DFT results

monoclinic calcium vanadium oxide CaV4O8 (space group C2/m, no. 12) by r²SCAN+U (remark: has imaginary modes; without LO-TO splitting) → top zone-centre optical mode 676 cm^-1
triclinic Ba(AsF6)2 (barium hexafluoroarsenate) (space group P1, no. 1) by r²SCAN+rVV10 → E_f -2.77 eV atom⁻¹
alpha-PbAlO(BO3), holes by r²SCAN + SOC → maximum PF/τ at room temperature 5.2 ×10¹⁰ W/(m K² s), maximum PF/τ at 600 K 14 ×10¹⁰ W/(m K² s), maximum PF/τ at 900 K 22 ×10¹⁰ W/(m K² s)
D023 HfAl3 (space group I4/mmm) by PBEsol + SOC → (1/ρ)(dρ/dT) at room temperature 0.39 % per K, ρ(77 K) 1.3 uOhm cm, lowest 8 nm nanowire resistivity among the three axes at room temperature 28 uOhm cm, current-weighted electron mean free path at room temperature 16 nm, Drude momentum relaxation time at room temperature 20 fs, κ_el at room temperature from the Wiedemann–Franz relation 62 W/m·K
MgAl2Te4 (space group I-4), at 300 K by r²SCAN+rVV10 → phonon frequency at 50% of cumulative κ_lat (grain size 100 nm) 44 cm^-1, phonon frequency at 90% of cumulative κ_lat (grain size 100 nm) 86 cm^-1
tetragonal LaBi2O4F (space group P4/mmm, no. 123) by HSE → clamped-ion dielectric permittivity ε(∞) 4.56, optical refractive index 2.13, optical anisotropy Δn 0.060, optical reflectivity at photon energies below E_g 0.131, electronic polarizability volume 17.2 Å³ per formula unit
EuOF (space group R-3m) by r²SCAN and HSE06 → clamped-ion dielectric permittivity ε(∞) 3.32, ionic permittivity 7.85, optical refractive index 1.82, optical anisotropy Δn 0.062, optical reflectivity at photon energies below E_g 0.085, electronic polarizability volume 4.39 Å³ per formula unit
BaDy2O4 (space group Pnma), at 300 K by r²SCAN → phononic part of the thermal conductivity 5.8 W/m·K, κ_lat without phonon-isotope scattering 5.8 W/m·K, κ_lat (grain size 100 nm) 4.0 W/m·K, lattice contribution to the thermal diffusivity 2.5 mm²/s, heat capacity at constant volume (C_v) 2.28 MJ/(m³ K), heat-capacity-weighted mean anharmonic linewidth relative to frequency (%) 2.3
Ta5Ge3 (space group I4/mcm) by r²SCAN → electron–phonon coupling constant λ 0.46, share of the total EPC constant due to the three lowest-frequency phonon branches 10 %, superconducting critical temperature T_c 0.71 K, superconducting critical temperature T_c (anisotropic calculation) 0.72 K, T_c^McMillan 0.79 K, T_c^AD 0.81 K
alpha-manganese tetrafluoride, 300 K by r²SCAN+U → ω at 50% κ_ph accumulation 49 cm^-1, ω at 90% κ_ph accumulation 128 cm^-1
monoclinic Ag2CdSnSe2S2 (space group C2, no. 5) by r²SCAN+rVV10 → highest phonon frequency ω_max 349 cm^-1, maximum ω_LO(Γ) 349 cm^-1, mean phonon frequency 145 cm^-1, Debye temperature from the mean phonon frequency 278 K, largest gap in the vibrational density of states (VDOS) 48 cm^-1, vibrational zero-point energy 27.0 meV per atom
Cu2InGaSe4 (space group I-42m), at 300 K by r²SCAN → ω at 50% κ_ph accumulation 28 cm^-1, ω at 90% κ_ph accumulation 70 cm^-1